GGA-PBEsol predicts that orthorhombic SnHg$_2$STe$_2$ [Imm2] has an E$_{form}$ of -0.2 eV per atom.
GGA-PBEsol predicts that orthorhombic Mg-Pd-Ga compound Mg$_2$Pd$_2$Ga [Immm] has a cell volume per atom of 17 Å3/atom.
PET-OMat-S (machine-learned potential) predicts that tetragonal Nb-Cr-Mo compound NbCrMo$_6$ [P4/mmm] has a lowest optical phonon frequency at Γ (imaginary shown as negative) of 140.0 cm-1.
r2SCAN meta-GGA gives In7GaSb5As3 [P3m1] (at 4 GPa) an a-axis lattice constant of 4.363 angstrom, a c-axis lattice parameter of 28.91 angstrom, a mass per unit volume of 5.946 g/cc, an avg. NN distance r$_{NN}$ of 2.653 angstrom, a minimum distance from Ga to its nearest neighbors of 2.595 angstrom and a longest Ga–X distance (X = first-shell neighbor) of 2.615 angstrom.
BEEF-vdW predicts that tetragonal tantalum niobium nitride (TaNbN) [P4/nmm] has an E$_{form}$ of -0.7 eV per atom.
GGA-PBEsol gives tetragonal chromium nitride (Cr$_2$N) [I4$_1$/amd] a density of states within about 0.2 eV of the Fermi energy of 0.959 states/eV per atom and a relative total energy (P$\bar{3}$1m phase taken as zero) of 79.45 meV/atom.
PET-OMat-S (machine-learned potential) gives cubic V-Fe-Al compound VFe$_2$Al [Fm$\bar{3}$m] (+0.5% (001) biaxial strain) a lowest optical phonon frequency at Γ (imaginary shown as negative) of 230.8 cm-1.
MS-PBEl predicts that tetragonal Sc-Ta-In compound ScTa$_2$In$_4$ [I4/mmm] (remark: doubtful: it includes the strain energy of another functional's geometry) has an E$_{form}$ of -0.1 eV per atom.
GGA-PBEsol predicts that tetragonal strontium silver silicide (Sr$_2$Ag$_4$Si$_3$) [I$\bar{4}$m2] (remark: doubtful) has a density of states within about 0.2 eV of the Fermi energy of 0.318 states/eV per atom.
OFR2 predicts that tetragonal Au-Mg compound Au$_3$Mg [I4/mmm] (+1% strain applied along the [001] axis) has a density of states within about 0.2 eV of the Fermi energy of 0.296 states/eV per atom, a mean Fermi velocity ⟨v$_F$⟩ of 11.35 10⁵ m/s, a strain energy per atom of 0.275 meV/atom and a tension-positive uniaxial stress of 0.590 GPa.
r2SCAN meta-GGA predicts that rhombohedral platinum selenide (Pt$_6$Se) [R$\bar{3}$m] has an E$_{form}$ of 0.2 eV per atom.
DD-PBE0 predicts that cubic SiO$_2$ [Ia$\bar{3}$d] (+0.75% (111) biaxial strain) has a calculated bandgap energy of 10.6 eV. In experiments on unstrained SiO2 (quartz, P3121), the band gap is 9.0 eV (approximate).
PBEsol+U+SOC gives triclinic C$_{10}$H$_{24}$Cu$_2$N$_4$O$_8$ [P$\bar{1}$] (remark: not the ground state) a highest spin moment of any atom of 0.664 μB and a largest magnitude of the atomic orbital moment μ$_L$ of 0.076 μB.
r2SCAN+D3(BJ) gives rhombohedral platinum selenide (Pt$_2$Se$_3$) [R$\bar{3}$m] ((0001) in-plane biaxial strain of -3%, no out-of-plane cell relaxation) a density of states within about 0.2 eV of the Fermi energy of 0.249 states/eV per atom, a strain energy per atom of 29.25 meV/atom and a mean in-plane normal stress in the tension-positive convention of -8.122 GPa.
HSE06 hybrid DFT gives tetragonal Ba-Cu-Sn-Bi compound Ba$_2$Cu$_4$Sn$_3$Bi [P$\bar{4}$m2] a calculated bandgap energy of 0.0 eV.
WC gives IrBiTe [Pmn21] (remark: doubtful: it includes the strain energy of another functional's geometry) an E$_{form}$ of -0.2 eV per atom.
r2SCAN meta-GGA gives Ba3V2O7 [I4/mmm] (no spin) an a-axis lattice constant of 3.933 angstrom, a c-axis lattice parameter of 21.19 angstrom, a mass per unit volume of 6.341 g/cc and an avg. NN distance r$_{NN}$ of 2.155 angstrom.
GGA-PBEsol gives monoclinic Ni-Ag-In compound Ni$_4$Ag$_3$In$_3$ [P2/m] (remark: without LO-TO splitting) a maximum zone-center phonon frequency (no LO-TO splitting) of 238 cm-1.
DFT-LDA gives trigonal Ag-Cu compound Ag$_8$Cu [P$\bar{3}$m1] a density of states within about 0.2 eV of the Fermi energy of 0.273 states/eV per atom.
SG4 predicts that monoclinic nickel silicide (Ni$_3$Si$_4$) [C2/m] (+1.2% (010) biaxial strain) (remark: doubtful: the k-mesh, or the interpolation on it, may be too coarse) has a density of states within about 0.2 eV of the Fermi energy of 0.328 states/eV per atom.
rSCAN predicts that rhombohedral Rb$_3$SbSeTe$_3$ [R3m] has a direction-averaged hole mass m$_h$ (harmonic mean) of 1.080 m_0.
GLLB-SC predicts that orthorhombic YAuOS [Cmme] (+1% (001) biaxial strain) has an electron effective mass m* of 1.35 m_0.
WC gives NaCl-type YSe a density of states within about 0.2 eV of the Fermi energy of 0.493 states/eV per atom and a mean Fermi velocity ⟨v$_F$⟩ of 8.481 10⁵ m/s.
HSE06 hybrid DFT gives rhombohedral La-Au compound LaAu [R$\bar{3}$m] (remark: doubtful: it includes the strain energy of another functional's geometry) a relative total energy (Pnma phase taken as zero) of 167.2 meV/atom.